formula  symmetry  case  method  average volume per atom [Å³/atom]
TaSiC2  P3m1, #156  +1.5% biaxial strain in the (0001) plane  PET-OMAD-S (machine-learned potential)  12.4
Zr3CaSr2O9  P4/mmm, #123  at 4.5 GPa  MACE-MPA-0 (machine-learned potential)  14.3
GaIn3P4  P3m1, #156  -1% uniaxial strain along [1-100]  SevenNet-0 (machine-learned potential)  24.9
Ru3VZr2Si3  Amm2, #38  -1.2% biaxial strain in the (001) plane  MACE-MPA-0 (machine-learned potential)  15.1